[r2SCAN meta-GGA] Re3Co(10-10) surface in P6_3/mmc: surface energy = 3.0 J/m²
[r2SCAN meta-GGA] U3Hf5C8 in C2/m (remark: the magnetic order is undecided): largest atomic moment = 0.84 μB, magnetisation = 0.00 T, size of the spin polarisation at Fermi level = 0.00 %, lead of parallel spins over the best other order = -16 meV per magnetic atom
[HSE06 hybrid DFT] LiY7Cu16O32 in P2: density = 5.93 g/cm³
[HSE06 hybrid DFT] SrLa12Sn2TcO24 in P1: calculated band gap = 3.0 eV
[HSE06 hybrid DFT] Ba2SiO4 (dibarium silicate) in P6_3: calculated least direct gap = 5.99 eV
[r2SCAN meta-GGA] V5Si14(001) surface in C2: work function = 4.7 eV
[HSE06 hybrid DFT] KCuCO3 in C2/m: calculated least direct gap = 3.32 eV
[r2SCAN meta-GGA] Fe2TcTl in I4/mmm: volume = 16 Å³ per atom
[HSE06 hybrid DFT] Mg6SbAsN2 in P4/mmm: calculated least direct gap = 1.88 eV
[r2SCAN meta-GGA] Cs11La13N2S23 in Pm: formation energy = -2.1 eV per atom
[r2SCAN meta-GGA] Cs16Ag7BiIn8Cl48 in Fm-3m: formation energy = -1.7 eV per atom
[r2SCAN meta-GGA] RbBO2 in R-3c, (01-12) surface: surface energy = 0.3 J/m²
[r2SCAN meta-GGA] Hf3CoIrCuInSb2 in P3m1: shear modulus = 78 GPa, Young's modulus = 197 GPa
[r²SCAN+U+rVV10] CaCu3O4 in Pm-3n: shear modulus = 71 GPa, Young's modulus = 187 GPa
[r2SCAN meta-GGA] Hf2ZrOs4Ir2Al2Si in P-3m1: calculated band gap = 0.4 eV
[r2SCAN meta-GGA] CuScO3 in Pnma: energy above competing phases = 55 meV/atom
[r²SCAN+rVV10] GeSi3C4 in Pmn21: volume = 11 Å³ per atom
[r²SCAN+rVV10] Ge9As in R3m: formation energy = 0.0 eV per atom
[r2SCAN meta-GGA] Cs2W2O7 in P-1, (001) surface: ionization energy = 6.7 eV
[r2SCAN meta-GGA] Nb3GeC2 in P6_3/mmc: density = 7.82 g/cm³, energy above competing phases = 33 meV/atom, cohesive energy = 6.99 eV/atom, states at Fermi level = 0.46 per eV per atom
[HSE06 hybrid DFT] Ag6Re2O8TeSe in P2_1: calculated least direct gap = 2.11 eV, calculated band gap with spin-orbit coupling = 1.92 eV
[r2SCAN meta-GGA] BiScTeO6 in P-31c: shear modulus = 65 GPa, Young's modulus = 168 GPa
[r2SCAN meta-GGA] LiSi2N3 in Cmc2_1: hole self-trapping energy = 0.37 eV, depth of the self-trapped hole's level = 1.26 eV
[r2SCAN meta-GGA] BaNiP(11-23) surface in P6_3/mmc, spin polarization neglected: work function = 2.2 eV
[HSE06 hybrid DFT] RbGeON in Ima2: formation energy = -0.9 eV per atom
[r²SCAN+rVV10, against HSE06's band edges] ZnAl6As4Se4 in I-42m, beryllium substitutional on aluminum (Be(Al)): dopant acceptor level above the valence-band top = 0.42 eV, defect's deepest level, from the nearer band edge = 0.42 eV
[QSGW] NH4RbCd2F6 in Pmn2_1: calculated band gap = 9.1 eV
[r2SCAN meta-GGA] BeSn2Si2O7 in P-42_1m: formation energy = -2.4 eV per atom
[r2SCAN meta-GGA] LaAl3C3 in P6_3/mmc: volume = 13 Å³ per atom
[r2SCAN meta-GGA] Ba4Al6O12(O2) in Cmc2_1: electronic permittivity by r2SCAN = 2.67
[r2SCAN meta-GGA] Bi7Ta3O18 in C2/m: magnetic moment = 0.0 μB per atom
[r2SCAN meta-GGA] Hf2O3(OH)2 in P21/c: formation energy = -2.8 eV per atom